When InPd₄Y₂Si₃ [P4̄m2, tetragonal] is calculated with DFT (r2SCAN), the spectral width of the hyperbolic regime is 0.00 eV and the average interband dielectric loss factor ε″ over the 800–2500 nm band is 27. When Zn₂PtIr [P4/mmm, tetragonal] is calculated with DFT (r2SCAN), the spectral width of the hyperbolic regime is 0.00 eV and the average interband dielectric loss factor ε″ over the 800–2500 nm band is 28. We ran DFT (r2SCAN) on YNi3Ga2 [P-62m] and found that its spectral width of the hyperbolic regime is 0.00 eV and its average interband dielectric loss factor ε″ over the 800–2500 nm band is 42. When Zn₄AgPd₃La₂ [P4̄m2, tetragonal] is calculated with DFT (r2SCAN), the spectral width of the hyperbolic regime is 0.00 eV and the average interband dielectric loss factor ε″ over the 800–2500 nm band is 41. When Ga₂CuNiCa [I4̄m2, tetragonal] is calculated with DFT (r2SCAN), the spectral width of the hyperbolic regime is 0.00 eV and the average interband dielectric loss factor ε″ over the 800–2500 nm band is 27. We ran DFT (r2SCAN) on MgTiPt [P-3m1] and found that its spectral width of the hyperbolic regime is 0.00 eV and its average interband dielectric loss factor ε″ over the 800–2500 nm band is 40. We ran DFT (r2SCAN) on Ga₄Ni₅Nb [P4/mmm, tetragonal] and found that its spectral width of the hyperbolic regime is 0.00 eV and its average interband dielectric loss factor ε″ over the 800–2500 nm band is 20. We ran DFT (r2SCAN) on AuY₆S₅ [C2/m, monoclinic] and found that its spectral width of the hyperbolic regime is 0.00 eV and its average interband dielectric loss factor ε″ over the 800–2500 nm band is 32. We ran DFT (r2SCAN) on Au₃Ag₂La₄ [C2/m, monoclinic] and found that its spectral width of the hyperbolic regime is 0.00 eV and its average interband dielectric loss factor ε″ over the 800–2500 nm band is 47. When Zn₇Au₄Ca₃ [C2/m, monoclinic] is calculated with DFT (r2SCAN), the spectral width of the hyperbolic regime is 0.00 eV and the average interband dielectric loss factor ε″ over the 800–2500 nm band is 51. When IrNi₂Co [P2/m, monoclinic] is calculated with DFT (r2SCAN), the spectral width of the hyperbolic regime is 0.00 eV and the average interband dielectric loss factor ε″ over the 800–2500 nm band is 56. We ran r2SCAN+rVV10 on Sr2RhIrSi2 [P-4m2] and found that its spectral width of the hyperbolic regime is 0.00 eV and its average interband dielectric loss factor ε″ over the 800–2500 nm band is 17. When Ba2PdBi5 [I4mm] is calculated with r2SCAN+rVV10, the spectral width of the hyperbolic regime is 0.00 eV and the average interband dielectric loss factor ε″ over the 800–2500 nm band is 43. We ran DFT (r2SCAN) on ZnRhTi₂ [P4/mmm, tetragonal] and found that its spectral width of the hyperbolic regime is 0.00 eV and its average interband dielectric loss factor ε″ over the 800–2500 nm band is 37. When Zn₂PdMg₄ [R3̄m, rhombohedral] is calculated with DFT (r2SCAN), the spectral width of the hyperbolic regime is 0.00 eV and the average interband dielectric loss factor ε″ over the 800–2500 nm band is 40. When SnGaCu₆ [P6̄m2, hexagonal] is calculated with DFT (r2SCAN), the spectral width of the hyperbolic regime is 0.00 eV and the average interband dielectric loss factor ε″ over the 800–2500 nm band is 17. We ran DFT (r2SCAN) on Ca6MgAg5 [P2/m] and found that its spectral width of the hyperbolic regime is 0.00 eV and its average interband dielectric loss factor ε″ over the 800–2500 nm band is 7.8. When ScY₃Sr₃Te₈ [R3̄m, rhombohedral] is calculated with r2SCAN+rVV10, the spectral width of the hyperbolic regime is 0.05 eV and the average interband dielectric loss factor ε″ over the 800–2500 nm band is 1.0. We ran DFT (r2SCAN) on Ni₃Y₂P [Fmmm, orthorhombic] and found that its spectral width of the hyperbolic regime is 0.00 eV and its average interband dielectric loss factor ε″ over the 800–2500 nm band is 50. When CaCu2Al9 [I41/amd] is calculated with DFT (r2SCAN), the spectral width of the hyperbolic regime is 0.00 eV and the average interband dielectric loss factor ε″ over the 800–2500 nm band is 96. When Lu2Sc3S6 [C2/m] is calculated with DFT (r2SCAN), the spectral width of the hyperbolic regime is 0.00 eV and the average interband dielectric loss factor ε″ over the 800–2500 nm band is 8.9. We ran DFT (r2SCAN) on CuZr₃ [Cmcm, orthorhombic] and found that its spectral width of the hyperbolic regime is 0.00 eV and its average interband dielectric loss factor ε″ over the 800–2500 nm band is 50. When BaAg6Al4 [P-6m2] is calculated with DFT (r2SCAN), the spectral width of the hyperbolic regime is 0.00 eV and the average interband dielectric loss factor ε″ over the 800–2500 nm band is 47. When BaPd2Ge2 [Cmcm] is calculated with DFT (r2SCAN), the spectral width of the hyperbolic regime is 0.00 eV and the average interband dielectric loss factor ε″ over the 800–2500 nm band is 18.